Calculated properties

Within ωB97M-V/C-PCM//B3LYP-D4, NH2O⁻-mediated Si–N bond breaking in the Si(NH2)2(OH)-NHSiH3 cluster model of silicon nitride in water (3 extra explicit H2O, [etchant] = 1 M, associative pathway) (remark: this method missed its lab check; in ωB97M-V/SMD it lies below a neighboring minimum, so is no barrier from that side) is found to have a free energy of the third transition state (Si-N bond breaking) with respect to the isolated reactants at 25 °C of 45.1 kJ mol⁻¹.

the aqueous reaction Al(OH)2(H2O)-OSi(OH)3 + F⁻ (Al–O cleavage, Al silicate cluster model) (pathway with the entering group first bound to the metal, at 1 M etchant with 3 more explicit waters) was studied in PBE0-D3(BJ)/SMD//B3LYP-D4 (remark: this method missed its lab check; in ωB97M-V/SMD it lies below a neighboring minimum, so is no barrier from that side; includes the metal's uptake of water; the metal may hold too few waters; forms with a further bridge, which can be much lower, were left out), where its free energy of the third transition state (Al-O bond breaking) with respect to the isolated reactants at 25 °C equals -13.4 kJ mol⁻¹.

Si nitride Si-N scission by NH3 (Si(NH2)2(OH)-NHSiH3 cluster, aqueous phase) (3 extra explicit H2O, [etchant] = 1 M, associative pathway) was studied in ωB97M-V/C-PCM//B3LYP-D4 (remark: this method missed its lab check; in ωB97M-V/SMD it lies below a neighboring minimum, so is no barrier from that side), where its G(TS3, H transfer) − G(isolated reactants) at 25 °C equals 97.1 kJ mol⁻¹.

H2PO4⁻-assisted hydrolysis of the Si–O bond in Si(OSiH3)2(OH)-OSiH3 (SiO2 cluster model) in aqueous solution (3 extra explicit H2O, [etchant] = 1 M, associative pathway) was studied in r²SCAN-D4/SMD//B3LYP-D4 (remark: this method missed its lab check; in ωB97M-V/SMD it lies below a neighboring minimum, so is no barrier from that side), where its G(TS3, H transfer) − G(isolated reactants) at 25 °C equals 45.8 kJ mol⁻¹ and its ΔG‡ of TS4 (Si–O bond scission) measured from the separated reactants at 25 °C equals 52.7 kJ mol⁻¹.

Within PBE0-D3(BJ)/SMD//B3LYP-D4, Ge–Ge bond cleavage in the SiGe cluster model Ge(SiH3)2(OH)-GeH3 by HF2⁻ in aqueous solution (microsolvated by 3 additional H2O, c(etchant) = 1 mol/L, direct path without an adduct) (remark: this method missed its lab check; in ωB97M-V/SMD it lies below a neighboring minimum, so is no barrier from that side) is found to have a G(TS3, H transfer) − G(isolated reactants) at 25 °C of 131.8 kJ mol⁻¹.

H3PO4 attack on a Ga(OH)2(H2O)-PH2 cluster representing GaP with Ga–P bond rupture in aqueous medium (pathway with the entering group first bound to the metal, at 1 M etchant with 3 more explicit waters) was studied in LC-ωPBE-D3(BJ)/SMD//B3LYP-D4 (remark: this method missed its lab check; in ωB97M-V/SMD it lies below a neighboring minimum, so is no barrier from that side; includes the metal's uptake of water; the metal may hold too few waters), where its free energy of the third transition state (Ga-P bond breaking) with respect to the isolated reactants at 25 °C equals -28.6 kJ mol⁻¹.

the aqueous cleavage of the Si-O bond of Si(CH=CH2)(OH)2-OSiH3 (a cluster model of a low-k film or a silane's monolayer) by HF with H3O⁺ (associative route in 1 M pre-associated etchant with 3 extra explicit solvent waters) was studied in LC-ωPBE-D3(BJ)/SMD//B3LYP-D4 (remark: this method missed its lab check; in ωB97M-V/SMD it lies below a neighboring minimum, so is no barrier from that side), where its free energy of the third transition state (Si-O bond breaking) with respect to the isolated reactants at 25 °C equals 46.1 kJ mol⁻¹.

neutral Si–O bond hydrolysis in Si(OSiH3)2Cl–OSiH3 (SiO2 cluster model) in water (associative mechanism, in pure water, 3 extra water molecules treated explicitly) was studied in ωB97M-V/SMD//B3LYP-D4 (remark: this method missed its lab check; in ωB97M-V/SMD it lies below a neighboring minimum, so is no barrier from that side), where its G(TS3, H transfer) − G(isolated reactants) at 25 °C equals 57.5 kJ mol⁻¹.

Within ωB97M-V/SMD//B3LYP-D4, aqueous-phase Si–N bond cleavage by H2O in the silicon nitride model cluster Si(NHSiH3)2(NH2)-NHSiH3 (associative mechanism, in pure water, 3 extra water molecules treated explicitly) (remark: this method missed its lab check; in ωB97M-V/SMD it lies below a neighboring minimum, so is no barrier from that side) is found to have a free energy of the third transition state (Si-N bond breaking) with respect to the isolated reactants at 25 °C of 25.1 kJ mol⁻¹.

Within DLPNO-CCSD(T)/CBS//B3LYP-D4 plus ωB97M-V/SMD solvation, the breaking of the silicon-silicon bond in SiH2(OH)-SiH2OH (a molecular model of silicon) by the HF2⁻ ion in water (3 extra explicit H2O, [etchant] = 1 M, associative pathway) (remark: this method missed its lab check; in ωB97M-V/SMD it lies below a neighboring minimum, so is no barrier from that side) is found to have a free energy at 25 °C of the third activated complex (2 hydrogen transfers) with the separated reactants taken as zero of 59.6 kJ mol⁻¹.

the silicon nitride wet-etch step in which aqueous HF with H3PO4 breaks the Si-N bond of the model cluster Si(NH2)2(OH)-NHSiH3 (associative route in 1 M pre-associated etchant with 3 extra explicit solvent waters) was studied in r²SCAN-D4/SMD//B3LYP-D4 (remark: this method missed its lab check; in ωB97M-V/SMD it lies below a neighboring minimum, so is no barrier from that side), where its free energy at 25 °C of the third activated complex (2 hydrogen transfers) with the separated reactants taken as zero equals -83.5 kJ mol⁻¹.

Within LC-ωPBE-D3(BJ)/SMD//B3LYP-D4, the aqueous cleavage of the Si-N bond of Si(NHSiH3)(NH2)2-NHSiH3 (a cluster model of silicon nitride) by HF with H3O⁺ (3 further explicit waters, etchant at 1 mol/L, its parts already together, associative path) (remark: this method missed its lab check; in ωB97M-V/SMD it lies below a neighboring minimum, so is no barrier from that side) is found to have a G(TS3, H transfer) − G(isolated reactants) at 25 °C of -69.4 kJ mol⁻¹.

Within ωB97M-V/C-PCM//B3LYP-D4, the Si–Si bond-breaking reaction in H2O solution between HF and an edge Si(OH)F-Si unit of the H-saturated Si10 cage representing a silicon (100) facet (3 extra explicit H2O, [etchant] = 1 M, associative pathway) (remark: this method missed its lab check; in ωB97M-V/SMD it lies below a neighboring minimum, so is no barrier from that side) is found to have a free energy at 25 °C of the third activated complex (2 hydrogen transfers) with the separated reactants taken as zero of 52.5 kJ mol⁻¹.

Within LC-ωPBE-D3(BJ)/SMD//B3LYP-D4, Si nitride Si-N scission by H3PO4 (Si(NH2)3-NH2 cluster, aqueous phase) (3 extra explicit H2O, [etchant] = 1 M, associative pathway) (remark: this method missed its lab check) is found to have a Gibbs energy ΔG of transition state 3 (silicon–oxygen bond formation) at 25 °C with respect to the reactants at infinite separation of -51.9 kJ mol⁻¹, a free energy of the adduct INT4 relative to the isolated reactants at 25 °C of -89.9 kJ mol⁻¹, a ΔG‡ of TS4 (Si–N bond scission) measured from the separated reactants at 25 °C of -51.3 kJ mol⁻¹ and a Gibbs free energy change from the separated reactants to the product complex at 25 °C of -90.2 kJ mol⁻¹.

Within LC-ωPBE-D3(BJ)/SMD//B3LYP-D4, the aqueous cleavage of the Ti-N bond of Ti(OH)3-NHTi(OH)3 (a cluster model of the oxidised surface of a nitride of Ti) by two HF (extra explicit H2O: 3, etchant: 1 mol/L, preassociated, pathway: metal binds incoming ligand first) (remark: this method missed its lab check; no saddle was found, so a constrained structure stands in for it; includes the metal's uptake of water; the metal may hold too few waters; forms with a further bridge, which can be much lower, were left out) is found to have a free energy of the third transition state (Ti-N bond breaking) with respect to the isolated reactants at 25 °C of -49.7 kJ mol⁻¹.

the H3O⁺-assisted cleavage of the Si-O bond in the HSQ model cluster SiH3-OSiH3 by aqueous HF (associative route in 1 M pre-associated etchant with 3 extra explicit solvent waters) was studied in DLPNO-CCSD(T)/CBS//B3LYP-D4 plus ωB97M-V/SMD solvation (remark: this method missed its lab check; no saddle was found, so a constrained structure stands in for it), where its free energy of the third transition state (Si-O bond breaking) with respect to the isolated reactants at 25 °C equals 28.2 kJ mol⁻¹.